Calculated properties

Compound & Space group & Case & Theory & Remark & Result \\
\hline
C3 Ti2 V1 & I4/mmm, tetragonal & - & DFT (PBEsol) & - & basal-plane resistivity scaling figure of merit (ρ$_{0λ}$) 11.82 10⁻¹⁶ Ω m²; (ρλ)_c 11.28 10⁻¹⁶ Ω m²; ν$_{VRH}$ 0.212; polycrystalline P-wave velocity 10.22 km s⁻¹; polycrystalline shear wave velocity 6.179 km s⁻¹; Debye temperature from elastic constants 960.9 K \\
WRuRhAl & P4mm & - & r2SCAN meta-GGA & - & basal-plane resistivity scaling figure of merit (ρ$_{0λ}$) 7.596 10⁻¹⁶ Ω m²; (ρλ)_c 9.469 10⁻¹⁶ Ω m² \\
MoSi2-type Ti2Pd & I4/mmm & -1.5% biaxial strain in the (001) plane & DFT (PBEsol) & - & basal-plane resistivity scaling figure of merit (ρ$_{0λ}$) 10.47 10⁻¹⁶ Ω m²; (ρλ)_c 11.99 10⁻¹⁶ Ω m²; strain energy 3.987 meV/atom; mean in-plane stress σ$_∥$ (positive = tensile) -2.395 GPa \\
hcp Ti & - & -1.5% biaxial strain in the (0001) plane & PW91 & - & basal-plane resistivity scaling figure of merit (ρ$_{0λ}$) 13.40 10⁻¹⁶ Ω m²; (ρλ)_c 9.821 10⁻¹⁶ Ω m²; strain energy 5.614 meV/atom; mean in-plane stress σ$_∥$ (positive = tensile) -3.006 GPa \\
C1 N2 V1 Zr2 & I4mm, tetragonal & - & DFT (PBEsol) & doubtful & basal-plane resistivity scaling figure of merit (ρ$_{0λ}$) 7.313 10⁻¹⁶ Ω m²; (ρλ)_c 19.14 10⁻¹⁶ Ω m²; ν$_{VRH}$ 0.248; polycrystalline P-wave velocity 8.333 km s⁻¹; polycrystalline shear wave velocity 4.825 km s⁻¹; Debye temperature from elastic constants 714.2 K \\
Ru2 Ta3 Ti1 & P4/mmm, tetragonal & - & r2SCAN meta-GGA & - & basal-plane resistivity scaling figure of merit (ρ$_{0λ}$) 14.65 10⁻¹⁶ Ω m²; (ρλ)_c 29.03 10⁻¹⁶ Ω m²; ν$_{VRH}$ 0.346 \\
Ni1 Si2 & Fm-3m, cubic & -1.5% uniaxial strain along [001] & DFT (PBE) & - & basal-plane resistivity scaling figure of merit (ρ$_{0λ}$) 12.30 10⁻¹⁶ Ω m²; (ρλ)_c 12.96 10⁻¹⁶ Ω m²; strain energy 0.455 meV/atom; σ (uniaxial, tension positive) -0.786 GPa \\
Lu & P6$_3$/mmc, hexagonal & - & DFT-LDA & - & basal-plane resistivity scaling figure of merit (ρ$_{0λ}$) 13.22 10⁻¹⁶ Ω m²; (ρλ)_c 5.870 10⁻¹⁶ Ω m² \\
L12 Pt$_3$Sn & Pm-3m, cubic & +2% biaxial strain in the (001) plane, other dimensions held & r2SCAN meta-GGA & - & basal-plane resistivity scaling figure of merit (ρ$_{0λ}$) 41.26 10⁻¹⁶ Ω m²; (ρλ)_c 28.53 10⁻¹⁶ Ω m²; strain energy 18.23 meV/atom; mean in-plane stress σ$_∥$ (positive = tensile) 8.430 GPa \\
B2 CoAl & Pm-3m & -0.8% biaxial strain in the (001) plane & r2SCAN meta-GGA & - & basal-plane resistivity scaling figure of merit (ρ$_{0λ}$) 20.61 10⁻¹⁶ Ω m²; (ρλ)_c 17.52 10⁻¹⁶ Ω m²; strain energy 1.773 meV/atom; mean in-plane stress σ$_∥$ (positive = tensile) -3.013 GPa \\
Ir3 Pt1 & P-6m2, hexagonal & - & DFT (PBEsol) & - & basal-plane resistivity scaling figure of merit (ρ$_{0λ}$) 4.578 10⁻¹⁶ Ω m²; (ρλ)_c 4.200 10⁻¹⁶ Ω m² \\
RuIr & P4/mmm & - & r2SCAN meta-GGA & - & basal-plane resistivity scaling figure of merit (ρ$_{0λ}$) 3.896 10⁻¹⁶ Ω m²; (ρλ)_c 4.071 10⁻¹⁶ Ω m² \\